Computed values

| formula | system | functional | remark | pre-modification mean ICOHP of the back bonds to Ni that survive, at surface Al that becomes bonded to 1 added Cl [eV] | back-bond strength as mean ICOHP after modification, intact Al–Ni bonds of surface Al bonded to 1 added Cl [eV] |
|---|---|---|---|---|---|
| initially clean NiAl(110) after adsorption of 4.3 Cl atoms per nm² | periodic surface cell, 0.92 nm² in area | r²SCAN+rVV10 | from a provisional projection | -1.42 | -1.33 |